Crystal; Space group; Case; Method; Result
trigonal Al₂NP; P3m1; -1% isotropic strain within the (0001) plane; PBEsol; theoretical Eg 0.00 eV
orthorhombic Mg₅ScPd₃Zn₃; Imm2; -; r2SCAN+SOC; density of states within about 0.4 eV of the Fermi energy 0.375 states/eV per atom